{"formula": "TiIr", "sg": "P4/mmm", "case": "-2.4% uniaxial strain along [001]", "xc": "TPSS", "calculated energy gap [eV]": 0.00, "experiment": "unstrained TiIr (phase not stated): band gap 0 eV (a metal, no gap)"}
{"formula": "Ta₄Nb₇", "sg": "P1̄", "case": "-1.5% biaxial strain in the (001) plane, other dimensions held", "xc": "BEEF-vdW", "calculated energy gap [eV]": 0.00}
{"formula": "TaMnIr₂", "sg": "Pmmm", "case": "at 4 GPa", "xc": "r2SCAN", "remark": "not the ground state", "calculated energy gap [eV]": 0.00}
{"formula": "LiSr2AgP2", "sg": "Pmma", "xc": "MS2", "calculated energy gap [eV]": 0.67}
{"formula": "C18H15NO2", "sg": "P21", "xc": "M08-SO", "calculated energy gap [eV]": 7.26}
{"formula": "Ge2TeSe6", "sg": "C2/m", "xc": "rev-vdW-DF2", "calculated energy gap [eV]": 0.00}
{"formula": "FePd₂Se₂", "sg": "Ibam", "case": "-0.8% uniaxial strain along [010]", "xc": "HSE06", "calculated energy gap [eV]": 0.00}
{"formula": "Be₂Ge₂P₃Sb", "sg": "C2", "case": "on the lattice of Be2Ge2P3As", "xc": "HSE12s", "calculated energy gap [eV]": 0.90}
{"formula": "TaW₂Ti₄Cr₂", "sg": "C2/m", "xc": "PBEsol", "calculated energy gap [eV]": 0.00}
{"formula": "Zr₃Pt₄Ge₄", "sg": "Immm", "xc": "LDA", "calculated energy gap [eV]": 0.00}
{"formula": "RbKAgAs", "sg": "P2₁/m", "xc": "HSE06", "calculated energy gap [eV]": 1.70}
{"formula": "La2AsN", "sg": "P4/mmm", "case": "-1.2% uniaxial strain along [110]", "xc": "PBEsol+D3", "calculated energy gap [eV]": 0.00}
{"formula": "Cr2OSBr2", "sg": "Pmmn", "case": "at 1.5 GPa", "xc": "HSE06", "calculated energy gap [eV]": 2.09}
{"formula": "V₄Mo₃Fe", "sg": "P4/mmm", "xc": "LDA", "calculated energy gap [eV]": 0.00}
{"formula": "TiMo₃", "sg": "Immm", "xc": "LDA", "calculated energy gap [eV]": 0.00}
{"formula": "FePd₈", "sg": "I4/mmm", "case": "spins alternating (110) planes", "xc": "r2SCAN", "calculated energy gap [eV]": 0.00}
{"formula": "chalcopyrite AgAlSe₂", "case": "+1.6% uniaxial strain along [110]", "xc": "r2SCAN0", "calculated energy gap [eV]": 3.27, "experiment": "unstrained AgAlSe2 (chalcopyrite, I-42d): band gap 2.55 eV"}
{"formula": "Cd4Zn3S2Se5", "sg": "R3m", "xc": "r2SCAN", "calculated energy gap [eV]": 0.00}
{"formula": "HfTi2S6", "sg": "C2/m", "case": "on the lattice of HfZr2S6", "xc": "HSE12s", "calculated energy gap [eV]": 1.32}
{"formula": "Ca₃In₂O₆", "sg": "I4/mmm", "case": "at 12 GPa", "xc": "HSE06", "calculated energy gap [eV]": 2.58}
{"formula": "C₂₃H₂₅NO₄", "sg": "P1̄", "xc": "HISS", "calculated energy gap [eV]": 2.84}
{"formula": "LiKPb₂Cl₆", "sg": "R3", "case": "on the lattice of LiAgPb2Cl6", "xc": "LDA", "calculated energy gap [eV]": 3.29}
{"formula": "CaZrN₂", "sg": "P4/nmm", "xc": "HSE06", "calculated energy gap [eV]": 2.56}
{"formula": "NO₂", "sg": "P1̄", "case": "at 4.5 GPa", "xc": "HSE06+D3", "calculated energy gap [eV]": 3.89}
{"formula": "NaAu₃HfTe₄", "sg": "P4̄3m", "xc": "HSE06", "calculated energy gap [eV]": 1.35}
{"formula": "TiSi", "sg": "P4/mmm", "xc": "r2SCAN", "calculated energy gap [eV]": 0.00, "experiment": "TiSi (Pnma): band gap 0 eV (metallic, no gap)"}
{"formula": "Pb₂Cd₆S₇Se", "sg": "P3m1", "xc": "TASK", "calculated energy gap [eV]": 2.26}
{"formula": "Hf₂TaS₅Te", "sg": "P3m1", "xc": "HSE06+D3(BJ)", "calculated energy gap [eV]": 0.00}
{"formula": "HfOI2", "sg": "R3m", "case": "at 0.5 GPa", "xc": "LDA", "calculated energy gap [eV]": 0.96}
{"formula": "NaAg₃HfTe₄", "sg": "P4̄3m", "xc": "PBEsol", "calculated energy gap [eV]": 1.57}
{"formula": "KAuCdS₂", "sg": "P2/c", "case": "+1% uniaxial strain along [100]", "xc": "HSE06", "calculated energy gap [eV]": 3.00}
{"formula": "In₅AlP₂As₄", "sg": "P4mm", "case": "-2% uniaxial strain along [110]", "xc": "r2SCAN", "calculated energy gap [eV]": 0.00}